DFT (r2SCAN) predicts that Sm3Rh3Al (Cmcm, No. 63) has a ρ of 8.79 g/cm^3, an energy relative to competing phases of -2 meV/atom and a DOS at the Fermi level of 0.49 per eV per atom.